## interstitial O near the interface of monoclinic HfO2(001) on amorphous SiO2, 0.3 Å into the monoclinic HfO2 from interface 2, bonded to 2 O at charge +2, bonded to 2 Hf + 1 Si at charge -2
r2SCAN results
remark: one site in one model; the defect moves or rebonds away from this site; its depth differs with its charge; the same calculation in HSE06 missed its lab check
transition level above valence band of monoclinic HfO2 (+1/0): 1.10 eV